First-principles data

GGA-PBEsol run on Zn substituting for Ru at the Σ3 (112)[1-10] symmetric tilt grain boundary in CsCl-type RuAl, 1.15 solute atoms per nm² (remark: not checked against measurements) finished: segregation energy from the same sort of site in bulk RuAl (negative if bound) (most stable site) = -0.37 eV